With DD-PBE0 on HSE06 geometries, we obtain for F at an interstitial site adjacent to a B-on-C substitution in 4H-silicon carbide (4H polytype, charge -1, spin 1/2, on the quasi-cubic site of C, about Cs symmetry, nucleus: C with 4 Si at 1.86 to 1.93 Å, 4.49 Å from the atom with the most spin) (remark: this charge is never the stable one) an A_iso(¹³C) of 4.05 MHz, an anisotropic ¹³C HFC A_aniso (A∥ = A_iso + 2A_aniso) of 1.86 MHz and a Voronoi atomic spin population ρ of 0.015 electrons. With r2SCAN on HSE06 geometries, we obtain for substitutional O adjacent to substitutional B in cubic diamond (carbon) (charge 0, spin 1/2, about Cs symmetry, nucleus: C with 3 C at 1.48 Å, with the most spin) (remark: in a test radical the isotropic part was over 25% off the all-electron value) an A_iso(¹³C) of 205 MHz and an anisotropic ¹³C HFC A_aniso (A∥ = A_iso + 2A_aniso) of 81.7 MHz.